Sr3GeP4 [Pnma] was studied in r2SCAN+SOC, where its valence spin splitting equals 0.00 meV, its valence spin splitting coefficient α equals 0.00 eV Å, its conduction spin splitting equals 0.00 meV and its conduction spin splitting coefficient α equals 0.00 eV Å.